{"compound": "a-GaZnO (Ga:Zn = 1:1)", "system": "Zn atom (neighbours O at 1.87, 1.92, 2.02 and 2.08 Å; nearest metal Zn at 2.69 Å; 2.59 Å from the defect) at interstitial H (charge +1; as a hydroxyl; nearest metals Zn at 2.3 Å, Zn at 2.4 Å, Zn at 2.4 Å, Zn at 2.6 Å and Ga at 3.6 Å)", "method": "r²SCAN", "remark": "not checked against measurements; a learned potential made the glass; without the cell's charged background, about 0.2 eV higher per unit of positive charge; with the core hole its sign may differ", "Zn 1s binding energy shift in the initial-state approximation, relative to the Zn mean in the pristine film [eV]": -0.02, "initial-state Zn 1s core-level binding energy shift relative to the same atom in the defect-free structure [eV]": 0.30}
{"compound": "a-InGaZnO (In:Ga:Zn = 3:2:1)", "system": "Zn atom (bonded to 5 O; 3.69 Å from the defect) at interstitial H (charge -1; as a hydroxyl; nearest metals In at 2.4 Å, Zn at 2.4 Å, In at 2.5 Å, Ga at 2.6 Å and In at 3.1 Å)", "method": "r²SCAN", "remark": "not checked against measurements; a learned potential made the glass; metals trap two of the electrons, and in HSE06 such forms are almost never as stable as charge +1; without the cell's charged background, about 0.2 eV higher per unit of positive charge; with the core hole its sign may differ", "Zn 1s binding energy shift in the initial-state approximation, relative to the Zn mean in the pristine film [eV]": -0.12, "initial-state Zn 1s core-level binding energy shift relative to the same atom in the defect-free structure [eV]": 0.18}
{"compound": "amorphous In-Ga-Zn oxide (In:Ga:Zn = 2:1:2)", "system": "Zn atom (bonded to 4 O; 3.41 Å from the defect) at an O vacancy with one H 3.5 Å away (charge -1; as H on metal; the missing O was bonded to 1 In, 1 Ga and 1 Zn; the metals nearest to the vacant site are Zn at 1.7 Å, In at 1.9 Å, In at 2.4 Å, Zn at 3.3 Å and In at 3.4 Å)", "method": "r²SCAN", "remark": "not checked against measurements; a learned potential made the glass; it may ionize in a larger cell; metals trap two of the electrons, and in HSE06 such forms are almost never as stable as charge +1; without the cell's charged background, about 0.2 eV higher per unit of positive charge; with the core hole its sign may differ", "Zn 1s binding energy shift in the initial-state approximation, relative to the Zn mean in the pristine film [eV]": 0.43, "initial-state Zn 1s core-level binding energy shift relative to the same atom in the defect-free structure [eV]": 0.25}
{"compound": "a-GaZnO (Ga:Zn = 2:1)", "system": "Zn atom (bonded to 4 O and 1 H; to 5 O without the defect; 1.82 Å from the defect) at an O vacancy holding two H (charge 0; as two H on metals; the missing O was bonded to 2 Ga and 1 Zn; nearest metals Ga at 1.7 Å, Ga at 1.9 Å, Zn at 2.0 Å, Zn at 3.0 Å and Ga at 3.1 Å)", "method": "r²SCAN", "remark": "not checked against measurements; a learned potential made the glass; with the core hole its sign may differ", "Zn 1s binding energy shift in the initial-state approximation, relative to the Zn mean in the pristine film [eV]": 0.67, "initial-state Zn 1s core-level binding energy shift relative to the same atom in the defect-free structure [eV]": 0.48}
{"compound": "a-InZnO (In:Zn = 1:1)", "system": "Zn atom (bonded to 5 O and 1 H; to 5 O without the defect; 2.13 Å from the defect) at interstitial H (charge -1; as H on metal; nearest metals Zn at 1.7 Å, Zn at 1.7 Å, Zn at 2.1 Å, In at 3.4 Å and Zn at 3.5 Å)", "method": "r²SCAN", "remark": "not checked against measurements; a learned potential made the glass; usually not the lowest form at this charge; includes a lasting rearrangement of the glass; without the cell's charged background, about 0.2 eV higher per unit of positive charge; with the core hole its sign may differ", "Zn 1s binding energy shift in the initial-state approximation, relative to the Zn mean in the pristine film [eV]": -0.10, "initial-state Zn 1s core-level binding energy shift relative to the same atom in the defect-free structure [eV]": -0.02}
{"compound": "a-GaZnO (Ga:Zn = 1:5)", "system": "Zn atom (bonded to 4 O; 3.51 Å from the defect) at an O vacancy (charge +2; the missing O was bonded to 4 Zn; nearest metals Zn at 2.1 Å, Zn at 2.6 Å, Zn at 2.7 Å, Zn at 2.8 Å and Zn at 3.4 Å)", "method": "r²SCAN", "remark": "not checked against measurements; a learned potential made the glass; without the cell's charged background, about 0.2 eV higher per unit of positive charge; with the core hole its sign may differ", "Zn 1s binding energy shift in the initial-state approximation, relative to the Zn mean in the pristine film [eV]": -0.18, "initial-state Zn 1s core-level binding energy shift relative to the same atom in the defect-free structure [eV]": 0.18}
{"compound": "a-InZnO (In:Zn = 1:2)", "system": "Zn atom (bonded to 4 O; 3.79 Å from the defect) at interstitial H (charge -1; as H on metal; nearest metals Zn at 1.8 Å, In at 2.0 Å, Zn at 2.8 Å, Zn at 3.0 Å and In at 3.0 Å)", "method": "r²SCAN", "remark": "not checked against measurements; a learned potential made the glass; usually not the lowest form at this charge; without the cell's charged background, about 0.2 eV higher per unit of positive charge; with the core hole its sign may differ", "Zn 1s binding energy shift in the initial-state approximation, relative to the Zn mean in the pristine film [eV]": -0.04, "initial-state Zn 1s core-level binding energy shift relative to the same atom in the defect-free structure [eV]": -0.12}
{"compound": "amorphous In-Ga-Zn oxide (In:Ga:Zn = 2:1:1)", "system": "Zn atom (neighbours O at 1.82, 1.95, 2.01 and 2.12 Å; nearest metal Ga at 2.83 Å; 3.87 Å from the defect) at interstitial H (charge +1; as a hydroxyl; nearest metals Zn at 2.5 Å, In at 2.5 Å, Ga at 2.7 Å, In at 2.7 Å and In at 2.9 Å)", "method": "r²SCAN", "remark": "not checked against measurements; a learned potential made the glass; includes a lasting rearrangement of the glass; without the cell's charged background, about 0.2 eV higher per unit of positive charge; with the core hole its sign may differ", "Zn 1s binding energy shift in the initial-state approximation, relative to the Zn mean in the pristine film [eV]": 0.03, "initial-state Zn 1s core-level binding energy shift relative to the same atom in the defect-free structure [eV]": 0.28}
{"compound": "a-InGaZnO (In:Ga:Zn = 3:1:1)", "system": "Zn atom (bonded to 4 O; 2.54 Å from the defect) at interstitial H (charge +1; as a hydroxyl; nearest metals In at 2.4 Å, Zn at 2.5 Å, Zn at 2.6 Å, In at 2.6 Å and In at 2.6 Å)", "method": "r²SCAN", "remark": "not checked against measurements; a learned potential made the glass; without the cell's charged background, about 0.2 eV higher per unit of positive charge; with the core hole its sign may differ", "Zn 1s binding energy shift in the initial-state approximation, relative to the Zn mean in the pristine film [eV]": 0.18, "initial-state Zn 1s core-level binding energy shift relative to the same atom in the defect-free structure [eV]": 0.06}
{"compound": "amorphous In-Zn oxide (In:Zn = 2:1)", "system": "Zn atom (bonded to 5 O; to 4 O without the defect; 3.49 Å from the defect) at an O vacancy (charge 0; the missing O was bonded to 3 In; nearest metals In at 1.3 Å, In at 1.7 Å, In at 3.4 Å, Zn at 3.5 Å and In at 3.5 Å)", "method": "r²SCAN", "remark": "not checked against measurements; a learned potential made the glass; the structure isn't a minimum in HSE06; it may ionize in a larger cell; includes a lasting rearrangement of the glass; with the core hole its sign may differ", "Zn 1s binding energy shift in the initial-state approximation, relative to the Zn mean in the pristine film [eV]": 0.10, "initial-state Zn 1s core-level binding energy shift relative to the same atom in the defect-free structure [eV]": -0.53}
{"compound": "low-density amorphous structure of InGaZnO₄ at 5.53 grams per cubic centimetre", "system": "Zn atom (bonded to 4 O; 3.99 Å from the defect) at two interstitial H from a split H2 (charge 0; as one H on metal and a hydroxyl; the metals nearest to either H are Zn at 1.6 Å, Ga at 2.4 Å, Zn at 2.5 Å, Ga at 2.6 Å and Zn at 2.7 Å)", "method": "r²SCAN", "remark": "not checked against measurements; a learned potential made the glass; with the core hole its sign may differ", "Zn 1s binding energy shift in the initial-state approximation, relative to the Zn mean in the pristine film [eV]": 0.07, "initial-state Zn 1s core-level binding energy shift relative to the same atom in the defect-free structure [eV]": 0.05}
{"compound": "amorphous In-Zn oxide (In:Zn = 5:1)", "system": "Zn atom (bonded to 5 O; 3.21 Å from the defect) at an O vacancy holding two H (charge 0; as two H on metals; the missing O was bonded to 2 In and 1 Zn; nearest metals Zn at 1.9 Å, In at 2.2 Å, In at 2.4 Å, Zn at 3.2 Å and In at 3.4 Å)", "method": "r²SCAN", "remark": "not checked against measurements; a learned potential made the glass; the structure isn't a minimum in HSE06; with the core hole its sign may differ", "Zn 1s binding energy shift in the initial-state approximation, relative to the Zn mean in the pristine film [eV]": -0.03, "initial-state Zn 1s core-level binding energy shift relative to the same atom in the defect-free structure [eV]": 0.16}
{"compound": "a-InZnO (In:Zn = 1:5)", "system": "Zn atom (bonded to 4 O; 3.87 Å from the defect) at an O vacancy (charge +2; the missing O was bonded to 1 In and 3 Zn; nearest metals Zn at 2.2 Å, In at 2.3 Å, Zn at 2.3 Å, Zn at 2.5 Å and Zn at 3.3 Å)", "method": "r²SCAN", "remark": "not checked against measurements; a learned potential made the glass; without the cell's charged background, about 0.2 eV higher per unit of positive charge; with the core hole its sign may differ", "Zn 1s binding energy shift in the initial-state approximation, relative to the Zn mean in the pristine film [eV]": 0.03, "initial-state Zn 1s core-level binding energy shift relative to the same atom in the defect-free structure [eV]": 0.12}
{"compound": "a-InGaZnO (In:Ga:Zn = 2:1:3)", "system": "Zn atom (bonded to 4 O; 3.58 Å from the defect) at an O vacancy holding one H (charge +1; as H on metal; the missing O was bonded to 1 Ga and 3 Zn; nearest metals Zn at 1.8 Å, Zn at 2.0 Å, Zn at 2.3 Å, Ga at 2.9 Å and Zn at 3.4 Å)", "method": "r²SCAN", "remark": "not checked against measurements; a learned potential made the glass; without the cell's charged background, about 0.2 eV higher per unit of positive charge; with the core hole its sign may differ", "Zn 1s binding energy shift in the initial-state approximation, relative to the Zn mean in the pristine film [eV]": 0.23, "initial-state Zn 1s core-level binding energy shift relative to the same atom in the defect-free structure [eV]": -0.03}
{"compound": "a-InGaZnO (In:Ga:Zn = 5:1:3)", "system": "Zn atom (bonded to 4 O; 2.45 Å from the defect) at interstitial H (charge +1; as a hydroxyl; nearest metals Zn at 2.4 Å, Zn at 2.5 Å, Zn at 2.5 Å, In at 2.6 Å and In at 2.7 Å)", "method": "r²SCAN", "remark": "not checked against measurements; a learned potential made the glass; the structure isn't a minimum in HSE06; includes a lasting rearrangement of the glass; without the cell's charged background, about 0.2 eV higher per unit of positive charge; with the core hole its sign may differ", "Zn 1s binding energy shift in the initial-state approximation, relative to the Zn mean in the pristine film [eV]": 0.10, "initial-state Zn 1s core-level binding energy shift relative to the same atom in the defect-free structure [eV]": 0.20}
{"compound": "amorphous In-Ga-Zn oxide (In:Ga:Zn = 1:4:1)", "system": "Zn atom (with a share of the trapped electrons; neighbours O at 1.98, 2.00 and 2.12 Å; nearest metal Ga at 2.47 Å; 1.71 Å from the defect) at an O vacancy (charge 0; the missing O was bonded to 1 In, 2 Ga and 1 Zn; nearest metals Ga at 1.5 Å, Zn at 1.7 Å, Ga at 2.3 Å, In at 2.3 Å and Ga at 3.5 Å)", "method": "r²SCAN", "remark": "not checked against measurements; a learned potential made the glass; with the core hole its sign may differ", "Zn 1s binding energy shift in the initial-state approximation, relative to the Zn mean in the pristine film [eV]": 0.27, "initial-state Zn 1s core-level binding energy shift relative to the same atom in the defect-free structure [eV]": 0.60}
{"compound": "amorphous In-Ga-Zn oxide (In:Ga:Zn = 1:1:2)", "system": "Zn atom (bonded to 4 O; 3.86 Å from the defect) at an O vacancy (charge +2; the missing O was bonded to 1 Ga and 3 Zn; nearest metals Zn at 2.1 Å, Zn at 2.3 Å, Ga at 2.9 Å, Zn at 2.9 Å and Zn at 3.4 Å)", "method": "r²SCAN", "remark": "not checked against measurements; a learned potential made the glass; without the cell's charged background, about 0.2 eV higher per unit of positive charge; with the core hole its sign may differ", "Zn 1s binding energy shift in the initial-state approximation, relative to the Zn mean in the pristine film [eV]": 0.35, "initial-state Zn 1s core-level binding energy shift relative to the same atom in the defect-free structure [eV]": -0.16}
{"compound": "a-GaZnO (Ga:Zn = 5:1)", "system": "Zn atom (bonded to 5 O; 3.16 Å from the defect) at an O vacancy (charge 0; the missing O was bonded to 3 Ga; nearest metals Ga at 1.5 Å, Ga at 1.8 Å, Ga at 2.4 Å, Zn at 3.2 Å and Ga at 3.5 Å)", "method": "r²SCAN", "remark": "not checked against measurements; a learned potential made the glass; with the core hole its sign may differ", "Zn 1s binding energy shift in the initial-state approximation, relative to the Zn mean in the pristine film [eV]": 0.02, "initial-state Zn 1s core-level binding energy shift relative to the same atom in the defect-free structure [eV]": 0.12}
{"compound": "a-InGaZnO (In:Ga:Zn = 2:3:1)", "system": "Zn atom (bonded to 4 O; 3.38 Å from the defect) at an O vacancy holding two H (charge +2; as one H on metal and a hydroxyl; the missing O was bonded to 2 In and 1 Ga; nearest metals Ga at 1.8 Å, In at 2.1 Å, In at 2.5 Å, Ga at 2.9 Å and Zn at 3.1 Å)", "method": "r²SCAN", "remark": "not checked against measurements; a learned potential made the glass; without the cell's charged background, about 0.2 eV higher per unit of positive charge; with the core hole its sign may differ", "Zn 1s binding energy shift in the initial-state approximation, relative to the Zn mean in the pristine film [eV]": 0.02, "initial-state Zn 1s core-level binding energy shift relative to the same atom in the defect-free structure [eV]": 0.41}
{"compound": "a-InGaZnO (In:Ga:Zn = 5:1:6)", "system": "Zn atom (bonded to 5 O; 3.32 Å from the defect) at interstitial H (charge -1; as H on metal; nearest metals Zn at 1.7 Å, In at 1.9 Å, Zn at 2.2 Å, Zn at 3.3 Å and Zn at 3.3 Å)", "method": "r²SCAN", "remark": "not checked against measurements; a learned potential made the glass; usually not the lowest form at this charge; without the cell's charged background, about 0.2 eV higher per unit of positive charge; with the core hole its sign may differ", "Zn 1s binding energy shift in the initial-state approximation, relative to the Zn mean in the pristine film [eV]": -0.09, "initial-state Zn 1s core-level binding energy shift relative to the same atom in the defect-free structure [eV]": -0.17}
{"compound": "a-GaZnO (Ga:Zn = 1:2)", "system": "Zn atom (neighbours O at 1.93, 2.18 and 2.36 Å; H at 1.53 Å; nearest metal Zn at 2.83 Å; 1.53 Å from the defect) at an O vacancy holding two H (charge 0; as two H on metals; the missing O was bonded to 1 Ga and 3 Zn; nearest metals Ga at 1.8 Å, Zn at 2.1 Å, Zn at 2.2 Å, Zn at 3.1 Å and Zn at 3.2 Å)", "method": "r²SCAN", "remark": "not checked against measurements; a learned potential made the glass; includes a lasting rearrangement of the glass; with the core hole its sign may differ", "Zn 1s binding energy shift in the initial-state approximation, relative to the Zn mean in the pristine film [eV]": 1.10, "initial-state Zn 1s core-level binding energy shift relative to the same atom in the defect-free structure [eV]": 0.82}
{"compound": "amorphous In-Zn oxide (In:Zn = 1:3)", "system": "Zn atom (bonded to 5 O; 3.51 Å from the defect) at interstitial H (charge +1; as a hydroxyl; nearest metals Zn at 2.3 Å, Zn at 2.5 Å, In at 2.8 Å, In at 2.8 Å and In at 3.0 Å)", "method": "r²SCAN", "remark": "not checked against measurements; a learned potential made the glass; includes a lasting rearrangement of the glass; without the cell's charged background, about 0.2 eV higher per unit of positive charge; with the core hole its sign may differ", "Zn 1s binding energy shift in the initial-state approximation, relative to the Zn mean in the pristine film [eV]": -0.11, "initial-state Zn 1s core-level binding energy shift relative to the same atom in the defect-free structure [eV]": -0.01}
{"compound": "a-InGaZnO (In:Ga:Zn = 1:3:6)", "system": "Zn atom (bonded to 4 O; 4.00 Å from the defect) at interstitial H (charge +1; as a hydroxyl; nearest metals Zn at 2.4 Å, Zn at 2.4 Å, Zn at 2.5 Å, Ga at 2.6 Å and Zn at 2.6 Å)", "method": "r²SCAN", "remark": "not checked against measurements; a learned potential made the glass; without the cell's charged background, about 0.2 eV higher per unit of positive charge; with the core hole its sign may differ", "Zn 1s binding energy shift in the initial-state approximation, relative to the Zn mean in the pristine film [eV]": 0.22, "initial-state Zn 1s core-level binding energy shift relative to the same atom in the defect-free structure [eV]": 0.09}
{"compound": "a-InGaZnO (In:Ga:Zn = 1:3:2)", "system": "Zn atom (bonded to 4 O; 3.55 Å from the defect) at an O vacancy holding one H (charge +1; as H on metal; the missing O was bonded to 3 Ga; nearest metals Ga at 1.8 Å, Ga at 1.8 Å, Ga at 3.3 Å, Ga at 3.4 Å and Ga at 3.4 Å)", "method": "r²SCAN", "remark": "not checked against measurements; a learned potential made the glass; without the cell's charged background, about 0.2 eV higher per unit of positive charge; with the core hole its sign may differ", "Zn 1s binding energy shift in the initial-state approximation, relative to the Zn mean in the pristine film [eV]": -0.43, "initial-state Zn 1s core-level binding energy shift relative to the same atom in the defect-free structure [eV]": -0.01}